Ti2SnN, (11-20) slab, thickness ≈ 8 Å, indices referred to the ordered cell; hybrid DFT (HSE06); calculated VBM–CBM gap: 0.00 eV
BaCaSi (Pnma), (100) surface, 16.9 Å film; r2SCAN+rVV10 (remark: doubtful: the gap is so narrow that the bands may be crossed or inverted); calculated VBM–CBM gap: 0.08 eV
Mg3ZnAl (C2/m); DFT (r2SCAN); calculated VBM–CBM gap: 0.00 eV
CaAuZn3 (Cmcm), (110)-oriented surface, film thickness 10.2 Å; DFT-LDA; calculated VBM–CBM gap: 0.00 eV
Zr2Ni3Sn2 (R3m); HISS; calculated VBM–CBM gap: 0.00 eV
Sr2Ni3 (Cmce), (110)-oriented surface, film thickness 6.7 Å; hybrid DFT (HSE06); calculated VBM–CBM gap: 0.00 eV
Ti5Mo3 (P4/mmm); hybrid DFT (HSE06); calculated VBM–CBM gap: 0.00 eV; vs lab value: Ti0.625Mo0.375 (alloy, bcc, Im-3m): band gap = 0 eV (a metal, no gap)
RuCoCu (P-3m1); hybrid DFT (HSE06); calculated VBM–CBM gap: 0.00 eV
Ba4CuAu2Zn (Cm); DFT (r2SCAN); calculated VBM–CBM gap: 0.00 eV
BaPtZn3 (Cmc21); HISS; calculated VBM–CBM gap: 0.00 eV
MgRh2Zn2 (P4/mbm), (100)-oriented surface, film thickness 6.9 Å; hybrid DFT (HSE06); calculated VBM–CBM gap: 0.00 eV
Sc3RuAg2 (P4/mmm), (110)-oriented surface, film thickness 9.2 Å; DFT (PBEsol); calculated VBM–CBM gap: 0.00 eV
Nb3W4Mo4, (100) slab, ≈14-Å-thick layer with the outermost W substituted by Al, indices in the ordered crystal's lattice basis; DFT (r2SCAN); calculated VBM–CBM gap: 0.00 eV
B19 TiAu (Pmma), (100) surface, 18.4 Å film; AM05; calculated VBM–CBM gap: 0.00 eV
Y4AlSe2 (Cmcm), (010)-oriented surface, film thickness 13.2 Å; DFT (r2SCAN); calculated VBM–CBM gap: 0.00 eV
Ta2CS2 (C2/m); HSE06+D3(BJ); calculated VBM–CBM gap: 0.00 eV